DFT results

| Formula | System | Method | Remark | Result |
|---|---|---|---|---|
| the aqueous cleavage of the Si-N bond of Si(NH2)F2-N(SiH3)2 (a cluster model of silicon nitride) by HO2⁻ (keeping its O-O bond) | 3 further explicit waters, etchant at 1 mol/L, associative path | ωB97M-V/C-PCM//B3LYP-D4 | this method missed its lab check; the vibrations don't confirm a saddle | Gibbs free energy of TS3 (Si-O bond formation) relative to the separated reactants at 25 °C 1.4 kJ mol⁻¹ |
| aqueous-phase scission of the gallium–phosphorus bond in Ga(OH)2(H2O)-PH2 (a molecular model for GaP) by H3PO4 | 2 extra explicit H2O, [etchant] = 1 M, incoming ligand coordinates to the metal first | r2SCAN-D4/SMD//B3LYP-D4 | this method missed its lab check; in ωB97M-V/SMD it lies below a neighboring minimum, so is no barrier from that side; includes the metal's uptake of water; the metal may hold too few waters | free energy of the third transition state (Ga-P bond breaking) with respect to the isolated reactants at 25 °C -29.0 kJ mol⁻¹ |